{"compound": "AlZn2Pt4La", "space_group": "R-3m", "system": "Pt(La)^{×} center, pure-element reservoirs, 32-atom supercell", "method": "PBEsol", "ΔEf [eV]": 4.0}